First-principles data

intermetallic MgScHf(100) surface (space group P4/nmm, No. 129), 11.1 Å film
functional: r²SCAN
mean nearest-neighbor separation: 3.067 angstrom
film thickness (nucleus to nucleus): 9.904 angstrom
closest atom–atom distance: 2.936 angstrom

BaCu2Si (barium copper silicide) (space group Pmmn, No. 59), (010) surface, 13.1 Å film
functional: vdW-DF3-opt2
electron work function: 3.5 eV

intermetallic Ag3Al(11-20) surface (space group R-3m, No. 166), 7.2 Å film
functional: r²SCAN
electron work function: 4.3 eV

intermetallic RhPd6Pt2 (space group Immm, No. 71)
functional: vdW-DF-C09
remark: doubtful: it includes the strain energy of another functional's geometry
ΔH_mix relative to RhPt8 (I4/mmm) and RhPd8 (I4/mmm): -10.15 meV per atom

AgZn2GaS4 (silver zinc gallium sulfide) (space group I-42m, No. 121), (100) surface, 8.2 Å film
functional: r²SCAN
surface energy per unit area: 0.8 J/m2

intermetallic TaZn3 (space group P6_3/mmc, No. 194)
functional: BEEF-vdW
calculated energy band gap: 0.0 eV

intermetallic MoIr3Al2(110) surface (space group P4/mmm, No. 123), 12.2 Å film
functional: HSE06
near-Fermi-level density of states (DOS, window half-width ≈ 0.2 eV): 0.325 states/eV per atom

intermetallic LaCu5 (space group F-43m, No. 216), neutral vacant Cu site (Va_Cu) (6-fold site), 24-atom cell
functional: r²SCAN
near-Fermi-level density of states (DOS, window half-width ≈ 0.4 eV): 0.459 states/eV per atom

GeSiCSn (space group Cm, No. 8)
functional: PBEsol
near-Fermi-level density of states (DOS, window half-width ≈ 0.4 eV): 0.071 states/eV per atom

ordered HfSn0.5Ge0.5O4 (space group Pm, No. 6), Ta dopant on a Sn site (Ta_Sn), 1 in 4
functional: r2SCAN+D3(BJ)-ATM
energy of substitution: -2.6 eV

antifluorite magnesium germanide(110) surface (space group Fm-3m, No. 225), 13.5 Å film
functional: MGGAC
CBM depth below vacuum: 3.2 eV

BeCd4SeS4 (space group P1, No. 1)
functional: HSE06
calculated energy band gap: 2.4 eV

D03 Fe3Ga, Cu dopant on a Fe site (Cu_Fe) (next to 8 Fe), 1 in 24
functional: r²SCAN
energy of substitution: 0.5 eV

TaGaOCl4 (space group C2)
functional: HSE06
calculated energy band gap: 2.7 eV

tricalcium silicate (Ca3SiO5) (space group P6_3mc, No. 186), Al dopant on a Si site (Al_Si), 1 in 4
functional: HLE17
calculated widest DOS gap near the Fermi level EF: 4.585 eV
calculated E_gap (HOMO-LUMO): 0.000 eV

Ta4AuSiC2 (space group P-6m2, No. 187), Cu dopant on an Au site (Cu_Au), 1 in 4
functional: HSE06
near-Fermi-level density of states (DOS, window half-width ≈ 0.4 eV): 0.335 states/eV per atom

intermetallic YZr3Al8 (space group P3m1, No. 156), neutral vacant Al site (Va_Al) (site 2 of 4), 36-atom cell
functional: r²SCAN
remark: doubtful: the result may have an error that comes from the set-up or the analysis
mean radial displacement of the defect's first coordination shell (positive outward): -0.020 angstrom

ordered Hf0.5Zr0.5SiC2 (space group P3m1, No. 156)
functional: SCAN
strong-absorption edge at α = 10 × 10⁴ cm⁻¹: 1.256 eV
reflectivity at 589 nm: 27.76 %
refractive index n (λ = 589 nm): 2.850
k at 589 nm: 0.979
refractive index n (λ = 193 nm): 2.687
k at 193 nm: 2.118

Sr2ZnNAs (space group P21/m), (100) surface, 13.0 Å film
functional: TM
ionization potential (IP): 2.1 eV

Sr2RuH6 (strontium ruthenium hydride) (space group Fm-3m, No. 225), (110) surface, 8.0 Å film
functional: HISS
remark: doubtful: it includes the strain energy of another functional's geometry
surface energy per unit area: 0.8 J/m2

intermetallic Ca4AuBi3 (space group P4/mmm, No. 123), Hg dopant on an Au site (Hg_Au), 1 in 4
functional: optB86b-vdW
remark: doubtful: it includes the strain energy of another functional's geometry
energy of substitution: 0.4 eV

TaRuCoGa (space group F-43m), (110) surface, 4.3 Å film
functional: PBEsol
electron work function: 4.6 eV

CsSnGaF6 (cesium tin gallium fluoride) (space group P1, No. 1), neutral native F interstitial (F_i), 27-atom cell
functional: HLE16
M_tot per cell: 1 Bohr magnetons

ordered Mg2.5Cd0.5Y4Ag (space group I4/mmm, No. 139)
functional: r²SCAN
formation energy from the elements: -0.2 eV/atom